Calculations on NaSb(BO3)2 (R-3) with r²SCAN yield a formation energy from the elements of -2.2 eV atom⁻¹.
With GGA-PBE, we obtain for CsTa₂Se₄ (P6̄m2) a volume of 28 Å³/atom.
Calculations on Ta₂HgC (P6₃/mmc) with r²SCAN+rVV10 yield a volume of 15 Å³/atom.
With r²SCAN, we obtain for LaAgSi (P6₃/mmc) a formation energy from the elements of -0.6 eV atom⁻¹.
Calculations on CaSbO₂I (P2₁/m) with r²SCAN yield a calculated smallest valence-to-conduction band separation at the same k-point of 3.69 eV.
Calculations on Si: silicon with 2 O and 2 P added, and 2 Si removed, in charge state +1, structure bd8a4e with our DFT code (PBEsol) yield a total energy change from the initial state of 0.51 eV.
Calculations on double perovskite Ba₂ScNbO₆ with r²SCAN yield a formation energy from the elements of -3.4 eV atom⁻¹.
Calculations on TaS₂ (P6₃mc) with r²SCAN+D4 yield a ρ_calc of 6.78 g/cm3 and a density of states at the Fermi level of 0.49 per eV per atom. In the lab, TaS2 (hexagonal) shows a density of 6.86 g/cm³ (298 K).
With our DFT code (r²SCAN), we obtain for the 4H polytype of SiC containing 10^17.5 Al dopant atoms/cm³ after growth at 1950 °C in a 10^−1 bar hydrogen ambient with anion share 0.5 (remark: hydrogen from H2 or its compound with the anion, whichever gives it the lower chemical potential; in holes, at the solubility limit) a log10 of the doping limit in cm⁻³ of 20.34.
With r²SCAN, we obtain for UAu2Pb (P4/mmm) a maximum atomic magnetic moment μ_max of 2.70 Bohr magnetons, a μ0M of 0.00 T, a magnitude of the spin polarization at the Fermi level of 0.0 % and an E(lowest non-FM order) − E(FM) of -23 meV per magnetic atom.
Calculations on LuScO₂Cl₂ (P2/m) with r²SCAN yield an electronic dielectric permittivity εel (r2SCAN meta-GGA) of 3.52.
With r²SCAN, we obtain for NaInO2 (R-3m) a ρ_calc of 5.70 g/cm3, an energy above the convex hull of competing phases of -171 meV atom⁻¹ and a cohesive energy of the solid of 4.17 eV atom⁻¹.
Calculations on Na4MgMo3O12 (Ia-3) with r²SCAN yield a formation energy from the elements of -2.3 eV atom⁻¹.
With VASP (PBEsol with hybrid band edges), we obtain for beryllium-doped GaAs with a dopant concentration of 10^20.55 cm⁻³, annealed at 550 °C after growth at 950 °C, an anion share of 0.75 and a hydrogen partial pressure of 10^−1 bar a log10 of the p-type carrier density in 1/cm³ of 20.32, an acceptor transition level relative to the VBM of 0.0202 eV and a supersaturation of the dopant of 0.0370 eV.
Calculations on Al₁Ga₃₄In₁N₃₆ containing the Ba–O defect complex with HSE06 with charge correction, and PBE+U band edges corrected to HSE06 yield a transition level referenced to the VBM of 0.9035 eV and a luminescence energy E_lum of 1.84 eV.
With r²SCAN, we obtain for WS2: monolayer WS2 with 1 Au, 1 P and 1 W added, and 2 S removed, structure a7f37d a total energy change from the initial state of -8.18 eV.